DFT results

formula	symmetry	theory	remark	highest zone-center phonon frequency [cm-1]
Li2MgZnBi2	P-4m2, tetragonal	PET-OMat-S (machine-learned potential)	without LO-TO splitting	302